Computed values

Crystal, System, Functional, Remark, Stable charge state across the 4H-SiC band gap [e]
O dangling bond (backed by one Si) with added H near the interface of SiO2 on the polar faces of 4H-SiC, "d = 3.3 Å into a-SiO₂ from interface 1, 4H-SiC(0001) Si face / a-SiO₂", DFT-HSE06, one site in one model; shallow levels aren't counted; a lower structure may be missing, 0.00